Q: What does optB88-vdW give for the (1 0 0) marcasite-type CuSe2 surface (slab thickness = 7.4 Å)?
A: The DOS near EF (about ±0.2 eV) is 0.600 states/eV per atom.

Q: What does r2SCAN+D3(BJ) give for a 2D sheet of 2H-NbS2 (4-layer stack)?
A: The DOS near EF (about ±0.2 eV) is 0.896 states/eV per atom.

Task: estimate the PW91 result for the (1 0 1) CuAl2-type Zr2Ni surface (slab thickness = 6.1 Å).
Answer: DOS near EF (about ±0.2 eV) 1.243 states/eV per atom

Task: estimate the DFT (PBE) result for the (11-20) rhombohedral GeSnC2 surface (#160) (slab thickness = 5.1 Å).
Answer: DOS near EF (about ±0.2 eV) 0.280 states/eV per atom

Q: What does DFT (r2SCAN) give for the (0001) trigonal EuCd2As2 surface (#164) (slab thickness = 21.3 Å) (remark: doubtful)?
A: The DOS near EF (about ±0.2 eV) is 0.104 states/eV per atom and the spin polarization P close to the Fermi level is 80.77 %.

Task: estimate the DFT (PBE) result for the (11-20) surface of HfNbC2 (R-3m) (9.7 Å film).
Answer: DOS near EF (about ±0.2 eV) 0.378 states/eV per atom

Task: estimate the RPBE result for monoclinic Nb2Se3 (#11).
Answer: DOS near EF (about ±0.2 eV) 0.495 states/eV per atom

Q: What does DFT (PBE) give for FeCo2Se4 (C2/m)?
A: The DOS near EF (about ±0.2 eV) is 0.568 states/eV per atom, the spin polarization P close to the Fermi level is -2.43 % and the largest local spin magnetic moment μ_spin is 2.142 μB.

Task: estimate the DFT (PBEsol) result for the (1 1 0) tetragonal VTaC2 surface (#123) (slab thickness = 8.7 Å).
Answer: DOS near EF (about ±0.2 eV) 0.572 states/eV per atom

Q: What does DFT (PBE) give for trigonal SnGe (#164)?
A: The DOS near EF (about ±0.2 eV) is 0.231 states/eV per atom and the mean magnitude of the group velocity on the Fermi surface is 4.378 10⁵ m/s.

Task: estimate the DFT (PBE) result for rhombohedral CoCuSi4 (#166).
Answer: DOS near EF (about ±0.2 eV) 0.270 states/eV per atom

Task: estimate the optB86b-vdW result for the (10-10) trigonal Pd2In3 surface (#164) (slab thickness = 12.0 Å).
Answer: DOS near EF (about ±0.2 eV) 0.392 states/eV per atom

Q: What does DFT (r2SCAN) give for tetragonal ZrTi4N5 (#87)?
A: The DOS near EF (about ±0.2 eV) is 0.440 states/eV per atom.

Task: estimate the DFT (PBEsol) result for monoclinic HfVSe4 (#12).
Answer: DOS near EF (about ±0.2 eV) 0.519 states/eV per atom, spin polarization P close to the Fermi level 68.09 % and largest local spin magnetic moment μ_spin 1.125 μB

Task: estimate the DFT (LDA) result for the (10-10) hexagonal Mg5Pb surface (#189) (slab thickness = 9.6 Å) (remark: doubtful).
Answer: DOS near EF (about ±0.2 eV) 0.416 states/eV per atom

Task: estimate the DFT (PBEsol) result for the (0 1 0) orthorhombic CoNiB2 surface (#38) (slab thickness = 5.7 Å).
Answer: DOS near EF (about ±0.2 eV) 0.668 states/eV per atom